* orthorhombic TiOBr (titanium(III) oxybromide) (Pmmn, orthorhombic): r²SCAN+U+rVV10 mean on-site interatomic force constant (IFC) for Ti 229 N/m, mean on-site interatomic force constant (IFC) for O 191 N/m, mean on-site interatomic force constant (IFC) for Br 88 N/m